Calculated properties

Q: What does HSE06 give for Ga on In's site with added H near the interface of amorphous Al2O3 on bixbyite In2O3(001) (3.7 Å into the bixbyite In2O3 from interface 1) (remark: one site in one model; shallow levels aren't counted)?
A: The charge state q of lowest formation energy for E$_F$ from VBM to CBM of bixbyite In$_2$O$_3$ is 1 e.